DFT results

Ni6GeO8 in Fm-3m by r2SCAN+U => bulk modulus B_0 186 GPa
GdNi4B in P6/mmm by r²SCAN => bulk modulus B_0 171 GPa
CsTmZnTe3 in Cmcm by r2SCAN+rVV10 => bulk modulus B_0 24 GPa
Ta2NbB4 in Immm by r²SCAN => bulk modulus B_0 301 GPa
PbPo2 in I4/mcm by r2SCAN+rVV10 => bulk modulus B_0 41 GPa
Ba8Bi4O3 in I4/mmm by r2SCAN+rVV10 => bulk modulus B_0 34 GPa
Zn8Te7S in F-43m by r2SCAN+rVV10 => bulk modulus B_0 54 GPa
Ti6AuGa in Pm-3 by r²SCAN => bulk modulus B_0 131 GPa
GdCo2Ni2B in Cmmm by r²SCAN => bulk modulus B_0 149 GPa
Y4Ga2N in I4/mmm by r2SCAN+rVV10 => bulk modulus B_0 79 GPa
LaY2Ga4 in Immm by r²SCAN => bulk modulus B_0 72 GPa
BaTaO3 in Pm-3m by r²SCAN => bulk modulus B_0 196 GPa